Computed values

HSE06-D3(BJ)//r2SCAN+rVV10 with a CCSD(T) cluster correction run on amorphous SiO2 with 4.1 OH per nm², reaction O-SiMe2Cl* + H2O → O-SiMe2(OH)* + HCl (co-reactant's ligand exchange; following O-H* + SiMe2Cl2 → O-SiMe2Cl* + HCl; the grafted Si is bonded to one O of the surface), 1.45 nm² cell (remark: not checked against measurements; one patch of a glass that a learned potential made) finished: initial-state adsorption energy ΔE_ads (negative if energetically favourable) = -0.46 eV, energy of the separated products relative to the separated reactants = -0.13 eV, ΔE_rxn from separated reactants to products still adsorbed on the surface = -0.42 eV, desorption energy E_des of the gaseous product = 0.29 eV